First-principles data

Formula  Case  Theory  Remark  Energy of formation for net charge +2 with the electron chemical potential at the VBM [eV]  Energy of formation for net charge -2 with the electron chemical potential at the VBM [eV]
GaP  Zn_i center, in the growth that favours it most, with chemical potentials relative to the elements of 0 eV for Zn  r2SCAN with HSE06 band edges  a lower state may be missing; not checked against measurements  0.72  8.23